| Crystal | Space group | System | Functional | Remark | Result |
|---|---|---|---|---|---|
| amorphous In-Ga-Zn oxide (In:Ga:Zn = 4:2:3) | - | O atom (bonded to 4 In; 3.99 Å from the defect) at an O vacancy holding one H (charge -1; as H on metal; the missing O was bonded to 2 In and 1 Ga; nearest metals In at 1.9 Å, In at 2.1 Å, Ga at 2.9 Å, In at 3.1 Å and Ga at 3.2 Å) | HSE06 on r2SCAN geometries | such values missed their lab check; a learned potential made the glass; it may ionize in a larger cell; metals trap two of the electrons, and in HSE06 such forms are almost never as stable as charge +1; includes a lasting rearrangement of the glass | ¹⁷O quadrupolar coupling constant C_Q -1.52 MHz |
| α-quartz SiO2 | P3_221, #154 | interstitial Ag, charge 0, spin 1/2, about C2 symmetry, nucleus: O with 2 Si at 1.63 to 1.64 Å and 1 Ag at 2.36 Å, 2.36 Å from the atom with the most spin, mean of 2 alike | HSE06 | this charge is never the stable one | isotropic hyperfine parameter a for ¹⁷O -19.8 MHz; ¹⁷O axial hyperfine parameter b with A∥ = a + 2b -1.72 MHz; eQV_zz/h at the ¹⁷O nucleus -5.45 MHz; quadrupolar asymmetry parameter ηQ 0.42; net spin within the atom's Voronoi cell 0.016 electrons; l = 0 projected spin population in the atom's PAW sphere 0.002 electrons |